Simulation summary

Calculations on Au4Cu [I4/mmm] with LDA yield an electronic density of states near the Fermi level (within about 0.2 eV) of 0.306 states/eV per atom.